formula, symmetry, experimental value, theory, calculated bandgap energy [eV]
tetragonal B5As4P, I-4, -, G0W0 with spin-orbit coupling, 1.99
orthorhombic cupric oxide (CuO), Pnma, -, r²SCAN+U, 1.67
rhombohedral TlSbSiO5, R-3, -, HSE06, 3.36
Y5PdAu4Ga30, P4/m, -, r2SCAN, 0.00
trigonal BiCuSn3Se5, P3m1, -, HSE06, 0.11
cubic cobalt gallate (CoGa2O4), Fd-3m, "optical gap 3.55 eV (spinel, single crystal, pseudo-direct, optical absorption)", HSE06, 3.57
orthorhombic CaAlO(BO3), Ccc2, -, HSEsol, 6.58
tetragonal Mg5Ag2P4, I-42m, -, HSE06, 1.77